Simulation summary

According to r2SCAN (our DFT code, on a learned potential's structure, transmission mesh ang: 130), the Ru grain boundary on (10-11) with interstitial hole 1 occupied by C has a specific grain boundary resistance of 0.621 fΩ m².
According to r2SCAN (our DFT code, on a learned potential's structure, mesh ang: 28, transmission mesh ang: 130), Cu Σ3(111) GB + O_i (site 1, 3× cell) has a specific grain boundary resistance of 1.488 fΩ m².
At the r2SCAN (CP2K, on a learned potential's structure, mesh ang: 28, transmission mesh ang: 130) level, the Σ5(310) boundary of copper with its most spacious atomic site left vacant in a cell enlarged by a factor of 2 shows a specific grain boundary resistance of 0.252 fΩ m².